Computed values

r2SCAN meta-GGA predicts that the point defect Cd_Mg in Mg2TaPd9 (P4/mmm, tetragonal) (1/8 substitution) has a unit-cell parameter a of 3.931 Å, a lattice parameter c of 11.87 Å, an average nearest-neighbor distance at the 12-coordinate dopant site of 2.825 Å and a volumetric strain based on volume per atom of 0.415 %.
r2SCAN meta-GGA predicts that Zr6NbMoC8 (C2/m, monoclinic) has a unit-cell parameter a of 5.674 Å, a cell length b of 3.276 Å and a lattice parameter c of 21.47 Å.
r2SCAN meta-GGA predicts that a 2D sheet of NbMo2Se4Te2 (remark: doubtful: the cell's symmetry or starting geometry may have kept it from a lower structure) has a unit-cell parameter a of 3.358 Å, a cell length b of 17.96 Å and a thickness between the outermost atoms of 3.850 Å.
r2SCAN+rVV10 gives the point defect Pd_S (3-fold site) in Sb2AsS2 (C2/m, monoclinic) (1/12 substitution) a unit-cell parameter a of 10.92 Å, a cell length b of 3.937 Å, a lattice parameter c of 12.40 Å, an average nearest-neighbor distance at the 3-coordinate dopant site of 2.670 Å and a volumetric strain based on volume per atom of -1.568 %.
r2SCAN meta-GGA gives the point defect Ga_Cd in Pt3CdO6 (Cmmm, orthorhombic) (1/4 substitution) a unit-cell parameter a of 7.145 Å, a cell length b of 10.07 Å, a lattice parameter c of 3.242 Å, an average nearest-neighbor distance at the 8-coordinate dopant site of 2.259 Å and a volumetric strain based on volume per atom of -0.690 %.
HSE06 hybrid DFT gives the point defect Pt_Cd in chalcopyrite CdGeP2 (I-42d, tetragonal) (1/10 substitution) a unit-cell parameter a of 5.765 Å, a lattice parameter c of 10.64 Å, an average nearest-neighbor distance at the 4-coordinate dopant site of 2.350 Å and a volumetric strain based on volume per atom of -1.678 %.
r2SCAN meta-GGA gives the point defect Au_Ga in chalcopyrite AgGaSe2 (1/8 substitution) a unit-cell parameter a of 5.965 Å, a lattice parameter c of 11.24 Å, an average nearest-neighbor distance at the 4-coordinate dopant site of 2.544 Å and a volumetric strain based on volume per atom of 0.509 %.
HSE06 hybrid DFT predicts that the point defect Mg_Ag in Ag3TaSSe3 (R3m, rhombohedral) (1/12 substitution) has a unit-cell parameter a of 8.802 Å, a lattice parameter c of 11.09 Å, an average nearest-neighbor distance at the 4-coordinate dopant site of 2.549 Å and a volumetric strain based on volume per atom of 0.469 %.
r2SCAN meta-GGA gives Sc3Cu2Al (P4/mmm) a unit-cell parameter a of 3.261 Å, a lattice parameter c of 10.03 Å, a crystal density of 4.500 g/cm^3, a mean nearest-neighbour (NN) spacing of 2.808 Å and a shortest nearest-neighbor distance of 2.767 Å.
r2SCAN meta-GGA predicts that the point defect Ni_Cr in CrSbSe3 (Pnma, orthorhombic) (1/8 substitution) has a unit-cell parameter a of 9.333 Å, a cell length b of 3.820 Å, a lattice parameter c of 13.51 Å, an average nearest-neighbor distance at the 6-coordinate dopant site of 2.512 Å and a volumetric strain based on volume per atom of -0.726 %.
r2SCAN meta-GGA gives the point defect Ga_Sn in MgSnPAs (I212121, orthorhombic) (1/8 substitution) a unit-cell parameter a of 5.915 Å, a cell length b of 5.979 Å, a lattice parameter c of 11.73 Å, an average nearest-neighbor distance at the 4-coordinate dopant site of 2.427 Å and a volumetric strain based on volume per atom of -1.363 %.
r2SCAN meta-GGA predicts that the point defect Si_Ge in Ti3Ir2Ge3 (P-62m, hexagonal) (1/9 substitution) has a unit-cell parameter a of 7.066 Å, a lattice parameter c of 2.917 Å, an average nearest-neighbor distance at the 10-coordinate dopant site of 2.727 Å and a volumetric strain based on volume per atom of -0.392 %.